r²SCAN predicts that ordered Ta0.5Nb0.5Co2 in F-43m has a shortest Co–Co distance of 2.39 angstrom, a dNN(Nb–Co) of 2.81 angstrom and a dNN(Ta–Co) of 2.81 angstrom. r²SCAN predicts that Pt9MnTa2 in P4/mmm has a stiffness matrix element C11 of 377 GPa, a stiffness matrix element C12 of 195 GPa, a stiffness matrix element C13 of 196 GPa, a stiffness matrix element C33 of 359 GPa, a stiffness matrix element C44 of 133 GPa and a stiffness matrix element C66 of 135 GPa. r²SCAN gives Rh5Hf2P in Pbam an average volume per atom of 15 Å3/atom. r²SCAN predicts that Ir3Rh3V2 in Pmmm has a free-carrier plasma energy without interband screening of 5.36 eV, an unscreened plasma energy (minimum over polarisation directions) of 5.06 eV, a quasi-static Q_LSPR (−ε1/ε2) at 633 nm of 0.03, a solar energy absorption of an opaque layer of 29 %, a daylight transmittance of a 10 nm film of 5 % and a spectral extent of optical hyperbolicity of 0.00 eV. r²SCAN gives Ru2FeCr in Amm2 a maximum integrated spin magnetization within an atomic sphere of 2.71 μ_B. r²SCAN+rVV10 shifted to the HSE06 gap predicts that GeS2 in Ibam has a RI (long-wavelength limit) of 2.20, a high-frequency dielectric constant of 4.82, a n at 589 nm of 2.28, a long-wavelength birefringence of 0.284, an optical birefringence at 589 nm of 0.306 and a reciprocal dispersive power of 20. In experiments on GeS2 (amorphous), the refractive index is 2.2 (at 589 nm). r²SCAN predicts that GaCa2Ba in Cmcm has a size of the Ca NMR quadrupolar coupling CQ of 1.76 MHz, a highest-frequency Ca NQR line of 0.363 MHz, an EFG Vzz (Ga) of -3.89 ×10²¹ V/m², a Ga quadrupolar asymmetry parameter ηQ of 0.78, a size of the Ga NMR quadrupolar coupling CQ of 16.1 MHz and a highest-frequency Ga NQR line of 8.81 MHz. r²SCAN gives LuGdS3 in Cmcm an electron effective mass of 0.57 m₀. r²SCAN + SOC gives gamma-LiBO2 a magnitude of the valence-band spin splitting of 0.00 meV and a SOC-induced conduction-band spin splitting of 0.00 meV. r²SCAN gives Sc4AuN3 in P63/mmc a Drude plasma frequency of 3.24 eV, a √⟨v_F²⟩ of 4.00 ×10⁵ m/s, a bulk resistivity × electron mean free path of 22.2 ×10⁻¹⁶ Ω m², a min. plasma freq. of 1.80 eV, a largest principal plasma frequency of 3.76 eV and a ρ × λ (best axis) of 17.5 ×10⁻¹⁶ Ω m². r²SCAN+U gives Ca2NiTeO6 in P21/c an electron effective mass along the b axis of 0.50 m₀, an electron mass 2° off the c-axis of 0.60 m₀ and a conduction-band effective mass 2° off the bc-plane normal of 0.61 m₀. r²SCAN+rVV10 gives V2CuTe4 in Fd-3m a μ_Cu of -0.08 μ_B, a μ_V of 1.96 μ_B and a μ_Te of -0.11 μ_B. r²SCAN gives SrPt3Au9 in C2/m an interband ε2 averaged over 800–2500 nm of 35. r²SCAN gives BiFe2La5 in Fmmm an average QTAIM atomic volume of La of 28.7 Å³, an average QTAIM atomic volume of Fe of 27.8 Å³ and an average QTAIM atomic volume of Bi of 44.5 Å³. r²SCAN+rVV10 gives C5H4BrCl2CuN in C2/c a bulk modulus of 14 GPa. r²SCAN gives Li5NaBr6 in C2/m a computed smallest valence-to-conduction band separation at the same k-point of 5.64 eV. r²SCAN predicts that Sn3In2Ca3 in Cmcm has a free-carrier plasma energy without interband screening of 2.45 eV, an unscreened plasma energy (minimum over polarisation directions) of 2.19 eV, a lowest plasmon frequency of 11.98 eV, a solar energy absorption of an opaque layer of 43 %, a daylight transmittance of a 10 nm film of 17 % and a spectral extent of optical hyperbolicity of 0.00 eV. r²SCAN predicts that Hf2TcIr in Fm-3m has an ε2 at 0.5 eV excluding the intraband (Drude) term of 32, an ε2 at 0.75 eV excluding the intraband (Drude) term of 23, an ε2 at 1 eV excluding the intraband (Drude) term of 20, an ε2 at 1.25 eV excluding the intraband (Drude) term of 20, an ε2 at 1.5 eV excluding the intraband (Drude) term of 20 and an ε2 at 2 eV excluding the intraband (Drude) term of 27. HSE06 predicts that Ba6As2NS in P21/c has a computed Eg of 0.0 eV. r²SCAN gives Sn2AuAg2 in P-1 a bulk modulus of 67 GPa. r²SCAN+U shifted to the HSE06 gap predicts that ZrFeLi4O6 in C2 has a RI (long-wavelength limit) of 2.19, a high-frequency dielectric constant of 4.78, a n at 589 nm of 1.65, a long-wavelength birefringence of 0.210, an optical birefringence at 589 nm of 1.464 and a threshold energy for direct absorption of 1 per micrometer of 1.89 eV. r²SCAN predicts that Al4Ir2NiLa in R-3m has a small-sphere absorption in water over the 400–700 nm range of 21 μm²/μm³ and a small-sphere absorption in water over the 700–1350 nm range of 5.6 μm²/μm³. r²SCAN gives Sn6Pd4Sr in I-42m a formation energy of -0.5 eV per atom. r²SCAN gives MgAg3Zn4 in Immm a bulk modulus of 92 GPa.